DFT results

r2SCAN meta-GGA predicts that Nb2SiO (space group P4/mmm, No. 123) (along: 1 0 1) has an ideal tensile strength (ITS) of 25.9 GPa and a tensile strain at maximum stress of 20 %.
r2SCAN meta-GGA gives Ta19Ir18Cu3 (space group P4/mmm, No. 123) (along: 0 0 1) an ideal tensile strength (ITS) of 22.6 GPa and a tensile strain at maximum stress of 10 %.